At the r2SCAN level, Sr2NiRh2 in Cmce shows a field gradient Vzz (Sr) of -5.57 ×10²¹ V/m², a field gradient's asymmetry (Sr) of 0.76, a quadrupole coupling size (Sr) of 41.1 MHz, a highest NQR line (Sr) of 6.52 MHz, a field gradient Vzz (Ni) of -5.10 ×10²¹ V/m² and a field gradient's asymmetry (Ni) of 0.84.

At the r2SCAN level, Ba2Ca3Sn4 in P21/c shows a field gradient Vzz (Ba) of 8.05 ×10²¹ V/m², a field gradient's asymmetry (Ba) of 0.73, a quadrupole coupling size (Ba) of 46.0 MHz and a highest NQR line (Ba) of 24.9 MHz.

According to r2SCAN, SrRh6SiBi3 in P-6m2 has a field gradient Vzz (Bi) of 24.7 ×10²¹ V/m², a field gradient's asymmetry (Bi) of 0.69, a quadrupole coupling size (Bi) of 252 MHz and a highest NQR line (Bi) of 40.3 MHz.

At the r2SCAN+rVV10 level, NbNiSe2 in P21/c shows a field gradient Vzz (Ni) of -2.38 ×10²¹ V/m², a field gradient's asymmetry (Ni) of 0.92, a quadrupole coupling size (Ni) of 9.32 MHz, a highest NQR line (Ni) of 5.28 MHz, a field gradient Vzz (Nb) of 8.10 ×10²¹ V/m² and a field gradient's asymmetry (Nb) of 0.46.

According to r2SCAN, Ac3Re2O10 in C2/m has a field gradient Vzz (Re) of 16.4 ×10²¹ V/m², a field gradient's asymmetry (Re) of 0.02, a quadrupole coupling size (Re) of 771 MHz and a highest NQR line (Re) of 231 MHz.

At the r2SCAN level, SrCa2Ag9 in R-3m shows a field gradient Vzz (Sr) of 4.70 ×10²¹ V/m², a field gradient's asymmetry (Sr) of 0.00, a quadrupole coupling size (Sr) of 34.7 MHz, a highest NQR line (Sr) of 5.78 MHz, a field gradient Vzz (Ca) of 0.07 ×10²¹ V/m² and a field gradient's asymmetry (Ca) of 0.00.

At the r2SCAN+rVV10 level, Fr2Hg3Te2 in C2/m shows a field gradient Vzz (Fr) of 13.7 ×10²¹ V/m², a field gradient's asymmetry (Fr) of 0.40, a field gradient Vzz (Te) of 30.9 ×10²¹ V/m² and a field gradient's asymmetry (Te) of 0.80.

At the r2SCAN level, Ca4Ni2Ga3 in C2/m shows a field gradient Vzz (Ni) of -1.72 ×10²¹ V/m², a field gradient's asymmetry (Ni) of 0.97, a quadrupole coupling size (Ni) of 6.72 MHz and a highest NQR line (Ni) of 3.85 MHz.